{"formula": "reaction Ru(tmm)(CO)3* → Ru(tmm)(CO)2* + CO* on Ru(0001) precovered with 3.1 tmm per nm²", "case": "1.59 nm² cell, tmm: trimethylenemethane", "xc": "harmonic transition-state theory on optB88-vdW//rev-vdW-DF2", "remark": "the same calculation in rev-vdW-DF2 missed its lab check on clean surfaces' barriers; getting through the layer probably has a higher barrier; may be too fast, as any rise to the separated fragments isn't counted", "log₁₀ of the forward rate constant kf (s⁻¹) at 200 °C": -3.4, "log₁₀ of the forward rate constant kf (s⁻¹) at 300 °C": -1.1, "log₁₀ of the forward rate constant kf (s⁻¹) at 400 °C": 0.5, "log10 of the unblocked reaction probability per gas-surface encounter at 300 °C (no blocking by the layer)": -12.7}
{"formula": "Mo", "sg": "Im-3m", "case": "step along [1-10] on the (110) surface, unreconstructed, one layer high, from the vicinal (3 3 -2) surface with terraces 4.7 Å wide", "xc": "LDA on rescaled PBEsol geometries", "remark": "the same calculation in r2SCAN+rVV10 missed its lab check", "ledge formation energy per edge repeat unit [meV]": 779, "step energy per unit length [meV/Å]": 177.0}
{"formula": "an isolated pair of neutral Ru and Bi atoms", "case": "lowest electronic state found, the interaction energy over the bare nuclei's repulsion", "xc": "scalar-relativistic r2SCAN", "remark": "not checked against measurements; lacks spin-orbit coupling, which matters here", "screening function at an interatomic distance of 1.2 Å": 0.00305, "screening function at an interatomic distance of 1.3 Å": 0.00218, "screening function at an interatomic distance of 1.4 Å": 0.00153, "screening function at an interatomic distance of 1.5 Å": 0.00106, "screening function at an interatomic distance of 1.6 Å": 0.000712, "screening function at an interatomic distance of 1.8 Å": 0.000277}
{"formula": "Al7InN8", "sg": "No. 8", "case": "point defect Sb_Al, atomically ordered alloy, substitution at the 2a Wyckoff site, 4 neighbouring N atoms, average site–N distance 1.91 Å", "xc": "r2SCAN with HSE06 band edges", "remark": "the host's gap may be too narrow", "(2+/+) defect level above the top of the valence band [eV]": 2.67, "(2+/+) defect level below the bottom of the conduction band [eV]": 1.86, "(+/0) defect level above the top of the valence band [eV]": 2.96, "donor ionization energy (+/0) [eV]": 1.57}
{"formula": "elementary step SiH2F2* → SiHF2* + H* on Si-terminated MoSi2(10-11) (hexagonal phase)", "xc": "RPBE//rev-vdW-DF2", "remark": "not checked against measurements; the surface itself rearranges; a pose with a barely broken bond is lower", "energy of reaction with all species adsorbed separately [eV]": -0.27}
{"formula": "low-density a-InGaZnO4 (ρ = 5.24 g/cm³)", "case": "Zn atom (neighbours O at 1.90, 1.92 and 1.93 Å; H at 1.79 Å; nearest metal In at 2.94 Å; 1.79 Å from the defect) at interstitial H (charge -1; as H on metal; nearest metals Zn at 1.8 Å, In at 1.9 Å, In at 2.8 Å, Ga at 2.8 Å and In at 3.1 Å)", "xc": "LAK ΔSCF on r2SCAN geometries", "remark": "not checked against measurements; a learned potential made the glass; usually not the lowest form at this charge; without the cell's charged background, about 0.2 eV higher per unit of positive charge", "EB(Zn 2p) − ⟨EB(Zn 2p, defect-free film)⟩ [eV]": -0.35}
{"formula": "Al3YN4", "sg": "No. 8", "case": "point defect C_i, chemically ordered alloy", "xc": "DD-RSH-CAM", "remark": "a lower state may be missing; this method missed its lab check", "(4+/2+) defect level above the top of the valence band [eV]": 1.37, "(4+/2+) defect level below the bottom of the conduction band [eV]": 2.90, "(2+/+) defect level above the top of the valence band [eV]": 2.13, "(2+/+) defect level below the bottom of the conduction band [eV]": 2.13, "(-/2-) defect level above the top of the valence band [eV]": 3.56, "(-/2-) defect level below the bottom of the conduction band [eV]": 0.71}
{"formula": "a-Si3N4 with 4.3 NH2/nm² and 4.3 NH/nm²", "case": "C atom (bonded to 3 H and N; C-N 1.45 Å; one of 7 alike) of intact adsorbed Zr(NMe2)4, adsorbate coverage of 0.86 per nm²", "xc": "r2SCAN ΔSCF on r2SCAN+rVV10 geometries", "remark": "its lab check passed, but had no case like this; one small patch, and a learned potential made the glass; the surface is metastable, as it has a lower form; partly dissociated, with a bond stretched by over 18%; a bond of the surface opens", "EB(C 1s) (adsorbate-free surface E_vac = 0, calibrated to one experimental line) [eV]": 290.13}
{"formula": "Ru at the Σ9 (221)[1-10] symmetric tilt grain boundary in fcc Cu", "case": "substituting for Cu, 1.3 solute atoms per nm²", "xc": "PBEsol + Landauer transport", "remark": "the same calculation in r2SCAN missed its lab check on pure metals' clean boundaries; the solute hardly binds there; the solute's site lies off the boundary plane; may not be converged", "ΔγGB (specific resistance change from the clean GB) [fΩ m²]": 0.176, "area-specific resistance [fΩ m²]": 0.422, "average electron reflection coefficient [%]": 32.5, "Landauer conductance per unit area [×10¹⁵ S/m²]": 0.7695}
{"formula": "gaseous Nb(O)Me", "case": "name: methyloxoniobium", "xc": "binary-encounter-Bethe (BEB) theory on Hartree-Fock orbitals with an ωB97M-V threshold", "remark": "not checked against measurements; Hartree-Fock's electronic state may differ from DFT's", "8 eV total electron ionisation (EI) cross-section [Å²]": 0.116, "10 eV total electron ionisation (EI) cross-section [Å²]": 0.466, "12 eV total electron ionisation (EI) cross-section [Å²]": 1.00, "15 eV total electron ionisation (EI) cross-section [Å²]": 2.09, "20 eV total electron ionisation (EI) cross-section [Å²]": 4.29, "30 eV total electron ionisation (EI) cross-section [Å²]": 7.01}
{"formula": "the gas-phase dissociative electron attachment e⁻ + MoClBr3 → MoClBr2 + Br⁻", "xc": "ωB97M-V//ωB97X-D3(BJ)", "remark": "not checked against measurements", "thermochemical threshold at 0 K [eV]": -0.59}
{"formula": "anatase TiO2 with 1 In for Ti and 1 Ta for Ti in 8 formula units", "case": "lowest arrangement found, stress-free, space group P2, the ideal anatase cell's axes a ≤ b", "xc": "DFT-PBEsol", "remark": "the same calculation in r2SCAN+rVV10 missed its lab check; functionals disagree on whether it's polar; the cell is polar, so this may be a frozen ferroelectric's response; its symmetry isn't settled", "frequency of the soft mode polarized along a [cm⁻¹]": 34, "soft-mode frequency along the b axis [cm⁻¹]": 34, "c-axis soft-mode frequency [cm⁻¹]": 34, "soft-mode fraction of the ionic dielectric tensor component ε_ion,aa": 0.39, "fraction of the b-axis ionic permittivity due to the soft mode": 0.39, "fractional soft-mode contribution to ε_ion along c": 0.16}
{"formula": "GaN", "sg": "No. 186", "case": "wurtzite, uniaxial tension along [10-10], all other stress components relaxed", "xc": "DFT (r2SCAN)", "E (small strain) [GPa]": 302}
{"formula": "non-crystalline Al2O3 with 7.2 surface OH groups per square nanometer", "case": "reaction C2H5S* + H* → EtSH at a full inhibitor layer of ethanethiol (bound by EtSH + OH* → C2H5S* + H2O; 4.5 per nm²), slab cell with a surface area of 1.11 nm²", "xc": "r2SCAN+rVV10", "remark": "an unconfirmed saddle; one patch of a glass that a learned potential made; the slab has a lower form", "Bader charge on the reacting Al atom in the transition state [e]": 2.56, "Bader charge on the reacting O atom in the transition state [e]": -1.65, "Bader charge on the reacting H atom in the transition state [e]": 0.22, "Bader charge on the reacting S atom in the transition state [e]": -0.37}
{"formula": "hydroxylated (-111) surface of monoclinic HfO2 with 2.3 terminal and 2.3 bridging OH groups per nm²", "case": "C atom (bonded to 2 H, C and Ru; one of 2 alike) of intact adsorbed tricarbonyl(2,3-dimethylbutadiene)ruthenium, adsorbate coverage of 0.76 per nm²", "xc": "PBEsol ΔSCF on r2SCAN+rVV10 geometries", "remark": "its lab check passed, but had no case like this", "EB(C 1s) (adsorbate-free surface E_vac = 0, calibrated to one experimental line) [eV]": 289.87}
{"formula": "bare AlN(10-10)", "case": "C atom (bonded to H, O and 2 C) of intact adsorbed iPrOH, coverage 1.08 per nm²", "xc": "PBEsol ΔSCF on r2SCAN+rVV10 geometries", "remark": "not checked against measurements; at best metastable, as a reacted form is lower", "core-level C 1s binding-energy shift (relative to C bonded to H, O and 2 C in gaseous iPrOH) [eV]": -0.07}
{"formula": "Cl atom loss from gaseous SiCl2Br2 to form SiClBr2", "xc": "B2GP-PLYP-D3(BJ)//ωB97X-D3(BJ)", "remark": "not checked against measurements", "BDE at 0 K [eV]": 4.47}
{"formula": "4H-SiC", "case": "point defect F_C, at the k site of C, total magnetic moment 0 μ_B for q = +1 and 1 μ_B for q = 0", "xc": "HISS + one-dimensional multiphonon theory with HSE06 coupling", "remark": "from an extrapolated curve; near or past the s-wave limit, so it only shows fast capture; such values missed their lab check badly, and real capture can be far faster", "electron-capture cross section of the +1 charge state at 300 K, direct multiphonon process [cm²]": 5.3e-13}
{"formula": "gas-phase reaction Hf(MeCp)(OiPr)3 → Hf(MeCp)(OH)(OiPr)2 + propene", "xc": "ωB97M-V//PBE0-D3(BJ)", "remark": "not checked against measurements", "one-step activation enthalpy at 298 K [kJ mol⁻¹]": 263.0, "single-step barrier height in Gibbs free energy at 298 K and 1 bar [kJ mol⁻¹]": 260, "single-step barrier height in Gibbs free energy at 500 K and 1 bar [kJ mol⁻¹]": 259, "single-step barrier height in Gibbs free energy at 700 K and 1 bar [kJ mol⁻¹]": 257}
{"formula": "NiMoP8", "sg": "No. 163", "case": "relaxed using the r2SCAN functional", "xc": "HSE06 + Boltzmann transport with a constant mean free path", "remark": "not checked against measurements; its Fermi surface is small, so slight doping could change this greatly; this method found a gap on its coarse mesh, which may be false", "three-axis average of the transverse orbital MR at a field-mean free path product of 100 T nm [%]": 12, "three-axis average of the transverse orbital MR at a field-mean free path product of 1000 T nm [%]": 410, "orbital Δρ∥/ρ0 averaged over three axes at Bℓ = 100 T·nm [%]": 7.6, "orbital Δρ∥/ρ0 averaged over three axes at Bℓ = 1000 T·nm [%]": 83}
{"formula": "Si(100)-(2×1):F with one F per dimer atom", "case": "etch step (*Si)2(*SiF)SnF + HF(g) → (*Si)2SnF2 + *SiHF (HF breaking the Sn-Si dimer bond; Sn in place of the reacting Si atom), 1.18 nm² slab model", "xc": "r2SCAN+rVV10", "remark": "its k-points omit Γ, so the gap may be too wide", "highest occupied level of the slab relative to the vacuum level before reaction [eV]": -6.86, "slab conduction band minimum (CBM) including surface states, relative to vacuum, before reaction [eV]": -5.47}
{"formula": "w-AlN(0001) parallel-plate capacitor (RhAl(110) plates, shorted, V = 0)", "case": "8 cation planes in the film, lattice mismatch taken up by straining the CsCl-type RhAl, sharp-interface monodomain model", "xc": "r2SCAN+rVV10", "remark": "this method missed its lab check; the electrode is strained by up to 6.4%; sensitive to the k-mesh; includes any change in the interface's bonding", "ferroelectric modulation of the electron barrier height (polarisation away from minus towards the electrode) [eV]": 0.15, "change in electron Schottky barrier height on polarization reversal, scaled to a thick film (P away from minus toward the electrode) [eV]": 0.15, "effective screening length of the electrodes [Å]": 0.005}
{"formula": "an O vacancy with added 2 H near the interface of orthorhombic Hf0.5Zr0.5O2(100) on amorphous SiO2", "case": "0.3 Å into the orthorhombic Hf0.5Zr0.5O2 from interface 1", "xc": "DFT (r2SCAN)", "remark": "one site in one model; a metastable level in HSE06; includes a wider rearrangement of the stack; the same calculation in HSE06 missed its lab check", "defect charge transition energy (+2/+1) above the valence band edge of orthorhombic Hf0.5Zr0.5O2 [eV]": 3.97, "defect charge transition energy (+1/0) above the valence band edge of orthorhombic Hf0.5Zr0.5O2 [eV]": 2.05}
{"formula": "5-layer stack of WSe2 in AbA CaC BcB CbC BaB stacking", "case": "atomic planes listed from the bottom, A/B/C for anions and a/b/c for cations", "xc": "r2SCAN+rVV10", "remark": "not checked against measurements", "interlayer binding energy per interface [meV/Å²]": 22.04, "change in electrostatic potential from the bottom vacuum to the top vacuum [mV]": 48.9, "out-of-plane 2D polarisation (positive upwards) [pC/m]": 0.433}